Simulation summary

formula & space group & method & result \\
\hline
Ba12MgAg5 & Immm & r2SCAN & Vzz at the Mg nucleus -0.12 ×10²¹ V/m²; asymmetry parameter η of the Mg EFG tensor 0.38; magnitude of the Mg quadrupole coupling constant 0.586 MHz; highest nuclear quadrupole resonance frequency of magnesium 0.171 MHz \\
Fr2NaLaCl6 & Fm-3m & r2SCAN+rVV10 & Vzz at the Fr nucleus 0.00 ×10²¹ V/m²; Vzz at the Na nucleus 0.00 ×10²¹ V/m²; Vzz at the La nucleus 0.00 ×10²¹ V/m²; Vzz at the Cl nucleus 1.54 ×10²¹ V/m²; asymmetry parameter η of the Cl EFG tensor 0.00; magnitude of the Cl quadrupole coupling constant 3.04 MHz \\
Ba2Ni2Ga & C2/c & r2SCAN & Vzz at the Ba nucleus -8.92 ×10²¹ V/m²; asymmetry parameter η of the Ba EFG tensor 0.83; magnitude of the Ba quadrupole coupling constant 50.9 MHz; highest nuclear quadrupole resonance frequency of barium 28.3 MHz; Vzz at the Ni nucleus 1.91 ×10²¹ V/m²; asymmetry parameter η of the Ni EFG tensor 0.45 \\
La4GeCBi & Cmcm & r2SCAN & Vzz at the Ge nucleus -6.34 ×10²¹ V/m²; asymmetry parameter η of the Ge EFG tensor 0.27; magnitude of the Ge quadrupole coupling constant 30.1 MHz; highest nuclear quadrupole resonance frequency of germanium 4.98 MHz; Vzz at the C nucleus 1.46 ×10²¹ V/m²; asymmetry parameter η of the C EFG tensor 0.09 \\
Pd5GaSe & P4/mmm & r2SCAN & Vzz at the Ga nucleus -1.36 ×10²¹ V/m²; asymmetry parameter η of the Ga EFG tensor 0.00; magnitude of the Ga quadrupole coupling constant 5.63 MHz; highest nuclear quadrupole resonance frequency of gallium 2.82 MHz; Vzz at the Se nucleus 4.22 ×10²¹ V/m²; asymmetry parameter η of the Se EFG tensor 0.00 \\
KPu2F8 & C2/m & r2SCAN+U & Vzz at the K nucleus 0.67 ×10²¹ V/m²; asymmetry parameter η of the K EFG tensor 0.28; magnitude of the K quadrupole coupling constant 0.976 MHz; highest nuclear quadrupole resonance frequency of potassium 0.495 MHz \\
Rb2Zn2SbAs & P-6m2 & r2SCAN+rVV10 & Vzz at the Rb nucleus -3.89 ×10²¹ V/m²; asymmetry parameter η of the Rb EFG tensor 0.00; magnitude of the Rb quadrupole coupling constant 12.6 MHz; highest nuclear quadrupole resonance frequency of rubidium 6.28 MHz; Vzz at the Sb nucleus -4.86 ×10²¹ V/m²; asymmetry parameter η of the Sb EFG tensor 0.00 \\
ScCuAl5 & P4/mmm & r2SCAN & Vzz at the Sc nucleus -0.43 ×10²¹ V/m²; asymmetry parameter η of the Sc EFG tensor 0.00; magnitude of the Sc quadrupole coupling constant 2.31 MHz; highest nuclear quadrupole resonance frequency of scandium 0.496 MHz; Vzz at the Cu nucleus 0.77 ×10²¹ V/m²; asymmetry parameter η of the Cu EFG tensor 0.00 \\
NaNb3Cl8 & R-3m & r2SCAN & Vzz at the Nb nucleus 2.93 ×10²¹ V/m²; asymmetry parameter η of the Nb EFG tensor 0.34; magnitude of the Nb quadrupole coupling constant 22.7 MHz; highest nuclear quadrupole resonance frequency of niobium 3.74 MHz \\
KPuN2 & R-3m & r2SCAN & Vzz at the K nucleus -4.80 ×10²¹ V/m²; asymmetry parameter η of the K EFG tensor 0.00; magnitude of the K quadrupole coupling constant 7.01 MHz; highest nuclear quadrupole resonance frequency of potassium 3.50 MHz; Vzz at the N nucleus 0.68 ×10²¹ V/m²; asymmetry parameter η of the N EFG tensor 0.00 \\
RbCu3Se2 & P-3m1 & r2SCAN+rVV10 & Vzz at the Rb nucleus 1.11 ×10²¹ V/m²; asymmetry parameter η of the Rb EFG tensor 0.00; magnitude of the Rb quadrupole coupling constant 3.57 MHz; highest nuclear quadrupole resonance frequency of rubidium 1.78 MHz; Vzz at the Cu nucleus -7.10 ×10²¹ V/m²; asymmetry parameter η of the Cu EFG tensor 0.01 \\
K2PdBr2Cl2 & Cmmm & r2SCAN+rVV10 & Vzz at the K nucleus 0.51 ×10²¹ V/m²; asymmetry parameter η of the K EFG tensor 0.55; magnitude of the K quadrupole coupling constant 0.746 MHz; highest nuclear quadrupole resonance frequency of potassium 0.392 MHz; Vzz at the Br nucleus 37.6 ×10²¹ V/m²; asymmetry parameter η of the Br EFG tensor 0.07 \\
Ag2GaSnTe4 & Fmm2 & r2SCAN+rVV10 & Vzz at the Ag nucleus 1.88 ×10²¹ V/m²; asymmetry parameter η of the Ag EFG tensor 0.41; Vzz at the Ga nucleus -1.18 ×10²¹ V/m²; asymmetry parameter η of the Ga EFG tensor 0.44; magnitude of the Ga quadrupole coupling constant 4.86 MHz; highest nuclear quadrupole resonance frequency of gallium 2.51 MHz \\
Y8Ge5S & I-4 & r2SCAN & Vzz at the S nucleus 3.29 ×10²¹ V/m²; asymmetry parameter η of the S EFG tensor 0.00; magnitude of the S quadrupole coupling constant 5.53 MHz; highest nuclear quadrupole resonance frequency of sulfur 2.76 MHz \\
C10H8CdClN3S & P-1 & r2SCAN+rVV10 & Vzz at the Cl nucleus -6.05 ×10²¹ V/m²; asymmetry parameter η of the Cl EFG tensor 0.70; magnitude of the Cl quadrupole coupling constant 12.0 MHz; highest nuclear quadrupole resonance frequency of chlorine 6.45 MHz \\
Li3AlSb2 & Ibam & r2SCAN & Vzz at the Al nucleus 0.64 ×10²¹ V/m²; asymmetry parameter η of the Al EFG tensor 0.11; magnitude of the Al quadrupole coupling constant 2.26 MHz; highest nuclear quadrupole resonance frequency of aluminum 0.677 MHz; Vzz at the Sb nucleus -14.0 ×10²¹ V/m²; asymmetry parameter η of the Sb EFG tensor 0.19 \\
Ba3Bi2 & P-3m1 & r2SCAN+rVV10 & Vzz at the Bi nucleus -0.42 ×10²¹ V/m²; asymmetry parameter η of the Bi EFG tensor 0.00; magnitude of the Bi quadrupole coupling constant 4.31 MHz; highest nuclear quadrupole resonance frequency of bismuth 0.719 MHz \\
La2Ag4Zn3 & Fmmm & r2SCAN & Vzz at the La nucleus -2.32 ×10²¹ V/m²; asymmetry parameter η of the La EFG tensor 0.70; magnitude of the La quadrupole coupling constant 11.5 MHz; highest nuclear quadrupole resonance frequency of lanthanum 2.34 MHz; Vzz at the Ag nucleus -4.59 ×10²¹ V/m²; asymmetry parameter η of the Ag EFG tensor 0.41 \\
KVHSe2O7 & P2_1/m & r2SCAN+U & Vzz at the K nucleus 1.07 ×10²¹ V/m²; asymmetry parameter η of the K EFG tensor 0.39; magnitude of the K quadrupole coupling constant 1.56 MHz; highest nuclear quadrupole resonance frequency of potassium 0.801 MHz; Vzz at the V nucleus 7.90 ×10²¹ V/m²; asymmetry parameter η of the V EFG tensor 0.01 \\
CaZnPb & P6_3mc & r2SCAN & Vzz at the Ca nucleus 0.14 ×10²¹ V/m²; asymmetry parameter η of the Ca EFG tensor 0.00; magnitude of the Ca quadrupole coupling constant 0.142 MHz; highest nuclear quadrupole resonance frequency of calcium 0.030 MHz; Vzz at the Zn nucleus 2.37 ×10²¹ V/m²; asymmetry parameter η of the Zn EFG tensor 0.00 \\
CsRb2CrO4 & I-42m & r2SCAN+U & Vzz at the O nucleus 3.82 ×10²¹ V/m²; asymmetry parameter η of the O EFG tensor 0.68; magnitude of the O quadrupole coupling constant 2.37 MHz; highest nuclear quadrupole resonance frequency of oxygen 0.660 MHz \\
Fr4NpF10 & I4/m & r2SCAN+U & Vzz at the Fr nucleus 16.7 ×10²¹ V/m²; asymmetry parameter η of the Fr EFG tensor 0.31 \\
CaIn3Bi4 & C2/m & r2SCAN+rVV10 & Vzz at the Ca nucleus -0.96 ×10²¹ V/m²; asymmetry parameter η of the Ca EFG tensor 0.51; magnitude of the Ca quadrupole coupling constant 0.944 MHz; highest nuclear quadrupole resonance frequency of calcium 0.197 MHz \\
ZrPdAl & Pnma & r2SCAN & Vzz at the Zr nucleus -3.05 ×10²¹ V/m²; asymmetry parameter η of the Zr EFG tensor 0.04; magnitude of the Zr quadrupole coupling constant 13.0 MHz; highest nuclear quadrupole resonance frequency of zirconium 3.89 MHz; Vzz at the Pd nucleus -5.42 ×10²¹ V/m²; asymmetry parameter η of the Pd EFG tensor 0.09 \\
Tl2AgMgBr5 & Cmc2_1 & r2SCAN+rVV10 & Vzz at the Ag nucleus 9.86 ×10²¹ V/m²; asymmetry parameter η of the Ag EFG tensor 0.70; Vzz at the Mg nucleus 0.36 ×10²¹ V/m²; asymmetry parameter η of the Mg EFG tensor 0.34; magnitude of the Mg quadrupole coupling constant 1.75 MHz; highest nuclear quadrupole resonance frequency of magnesium 0.513 MHz \\
Cs2FeBr4 & P-1 & r2SCAN+U+rVV10 & Vzz at the Fe nucleus 19.4 ×10²¹ V/m²; asymmetry parameter η of the Fe EFG tensor 0.07 \\
τ-boride Ti2Co21B6 & - & r2SCAN & Vzz at the Ti nucleus 0.00 ×10²¹ V/m²; Vzz at the B nucleus 0.35 ×10²¹ V/m²; asymmetry parameter η of the B EFG tensor 0.00; magnitude of the B quadrupole coupling constant 0.343 MHz; highest nuclear quadrupole resonance frequency of boron 0.171 MHz \\
NaBiWMoO8 & I-4 & r2SCAN & Vzz at the Na nucleus -0.28 ×10²¹ V/m²; asymmetry parameter η of the Na EFG tensor 0.00; magnitude of the Na quadrupole coupling constant 0.716 MHz; highest nuclear quadrupole resonance frequency of sodium 0.358 MHz; Vzz at the Bi nucleus -2.29 ×10²¹ V/m²; asymmetry parameter η of the Bi EFG tensor 0.00 \\
Ca2Mn2C3 & C2/m & r2SCAN & Vzz at the Ca nucleus 2.19 ×10²¹ V/m²; asymmetry parameter η of the Ca EFG tensor 0.50; magnitude of the Ca quadrupole coupling constant 2.16 MHz; highest nuclear quadrupole resonance frequency of calcium 0.451 MHz; Vzz at the Mn nucleus 5.21 ×10²¹ V/m²; asymmetry parameter η of the Mn EFG tensor 0.70 \\
LaRh3Zn2 & P6/mmm & r2SCAN & Vzz at the La nucleus 5.78 ×10²¹ V/m²; asymmetry parameter η of the La EFG tensor 0.00; magnitude of the La quadrupole coupling constant 28.8 MHz; highest nuclear quadrupole resonance frequency of lanthanum 6.17 MHz; Vzz at the Rh nucleus -9.12 ×10²¹ V/m²; asymmetry parameter η of the Rh EFG tensor 0.81 \\
SrCe2S4 & I-42d & r2SCAN & Vzz at the Sr nucleus 2.83 ×10²¹ V/m²; asymmetry parameter η of the Sr EFG tensor 0.00; magnitude of the Sr quadrupole coupling constant 20.8 MHz; highest nuclear quadrupole resonance frequency of strontium 3.47 MHz; Vzz at the S nucleus 1.43 ×10²¹ V/m²; asymmetry parameter η of the S EFG tensor 0.97 \\
Ta3InC2 & P6_3/mmc & r2SCAN & Vzz at the In nucleus -18.9 ×10²¹ V/m²; asymmetry parameter η of the In EFG tensor 0.00; magnitude of the In quadrupole coupling constant 353 MHz; highest nuclear quadrupole resonance frequency of indium 58.8 MHz; Vzz at the C nucleus -0.13 ×10²¹ V/m²; asymmetry parameter η of the C EFG tensor 0.00 \\